Formula & Space group & Functional & Result \\
\hline
lithium magnesium lead antimonide (Li3Mg5PbSb3) & R3m, no. 160 & r2SCAN+rVV10 & avg. Bader vol. (Li) 4.1 Å3; avg. Bader vol. (Mg) 8.0 Å3; avg. Bader vol. (Pb) 61.3 Å3; avg. Bader vol. (Sb) 60.9 Å3 \\
copper iridium sulfide (CuIr5S8) & F-43m, no. 216 & r2SCAN & avg. Bader vol. (Cu) 14.2 Å3; avg. Bader vol. (Ir) 16.6 Å3; avg. Bader vol. (S) 17.8 Å3 \\
Pt2AgIn4 intermetallic & R-3m, no. 166 & r2SCAN & resistivity × MFP, worst axis 19.1 ×10⁻¹⁶ Ω m² \\
sodium silver plutonium selenide (Na2Ag2PuSe4) & C2/m, no. 12 & r2SCAN & electric field gradient Vzz at Na 0.59 ×10²¹ V/m²; (Vxx − Vyy)/Vzz at the Na site 0.32; magnitude of CQ(Na) 1.49 MHz; position of the highest-frequency peak in the sodium NQR spectrum 0.758 MHz; electric field gradient Vzz at Ag 1.15 ×10²¹ V/m²; (Vxx − Vyy)/Vzz at the Ag site 0.66 \\
SrAu2 intermetallic & I4_1/amd, no. 141 & r2SCAN & interband imaginary permittivity ε″ at 0.5 eV 15; interband imaginary permittivity ε″ at 0.75 eV 28; interband imaginary permittivity ε″ at 1 eV 23; interband imaginary permittivity ε″ at 1.25 eV 18; interband imaginary permittivity ε″ at 1.5 eV 12; interband imaginary permittivity ε″ at 2 eV 12 \\
manganese nickel gold nitride (Mn2NiAuN) & P4/mmm, no. 123 & r2SCAN & interband imaginary permittivity ε″ at 0.5 eV 34; interband imaginary permittivity ε″ at 0.75 eV 27; interband imaginary permittivity ε″ at 1 eV 19; interband imaginary permittivity ε″ at 1.25 eV 20; interband imaginary permittivity ε″ at 1.5 eV 23; interband imaginary permittivity ε″ at 2 eV 16 \\
CdCl2-type CdBr2 & R-3m, no. 166 & r2SCAN+SOC & spin splitting of the valence band 0.00 meV; VB spin-splitting coefficient α 0.00 eV Å; spin splitting ΔCB 0.00 meV; k-linear conduction-band spin-splitting coefficient 0.00 eV Å \\
FeIr4 & I4/m & r2SCAN & C11 517 GPa; C12 206 GPa; C13 240 GPa; C33 474 GPa; C44 223 GPa; C66 205 GPa \\
cesium hafnium chloride (Cs2HfCl8) & C2/m, no. 12 & r2SCAN+SOC & spin splitting of the valence band 0.00 meV; VB spin-splitting coefficient α 0.00 eV Å; spin splitting ΔCB 0.00 meV; k-linear conduction-band spin-splitting coefficient 0.00 eV Å \\
strontium palladium aluminum oxide (Sr2PdAlO6) & R-3m, no. 166 & r2SCAN & μ_0M_s 0.096 T; degree of spin polarisation at the Fermi energy -100 % \\
Tl2GeF6 & P-3m1, no. 164 & r2SCAN shifted to the HSE06 gap & E_onset (direct absorption, α = 1/μm) 6.05 eV; calculated absorption onset relative to the band gap 0.03 eV; E_onset (direct absorption, α = 10/μm) 6.25 eV; α_direct at λ = 589 nm 0.00 per μm; ideal solar cell efficiency for a 0.5 μm thick absorber with direct absorption only 0.0 % \\
KLaFe(CN)6 & P-31c, no. 163 & r2SCAN & in-plane (ab) hole effective mass 18 m₀; hole effective mass along the c axis 3.0 m₀ \\
A-site-ordered perovskite YCu3Co4O12 & - & r2SCAN+U & avg. Bader vol. (Y) 11.1 Å3; avg. Bader vol. (Cu) 8.4 Å3; avg. Bader vol. (Co) 6.9 Å3; avg. Bader vol. (O) 9.5 Å3 \\
NaLiTcBr6 & P-31c & r2SCAN+rVV10 & paramagnetic Curie–Weiss temperature -44 K \\
Mn2P2O7 & P2_1/c, no. 14 & r2SCAN+U & first-order pressure coefficient of the electronic gap 11.6 meV/GPa; calculated bandgap volume deformation potential αV -1.34 eV; calculated volume deformation potential of the minimum direct band gap -1.36 eV; volume scaling exponent of the magnetic moment 0.02; B 115 GPa \\
calcium palladium indium germanide (Ca3PdIn3Ge2) & P-62m, no. 189 & r2SCAN & mean ε2 over 800–2500 nm (interband only, no Drude term) 24 \\